Computed values

Crystal	Symmetry	Functional	V/N [A^3/atom]
PbTaF₇	No. 11	PBE0	13.9